First-principles data

adsorbate-free Ir(111), surface Ir atom (bonded to H and 9 Ir; level with the adsorbate-free surface's top heavy atom; one of 3 alike) beside the adsorbed product of the step Ru(EtCp)2 → C14H17Ru* + H* (Ru(EtCp)2 dissociates at a C-H bond of an ethyl's CH3), at a coverage of 0.98/nm² by RPBE ΔSCF on r2SCAN+rVV10 geometries (remark: its lab check passed, but had no case like this; the product may have lower forms) -> core-level Ir 4f7/2 binding energy (from the Fermi level, calibrated to one measured line) 60.32 eV, core-level Ir 4f7/2 binding-energy shift (relative to the substrate's own line) -0.49 eV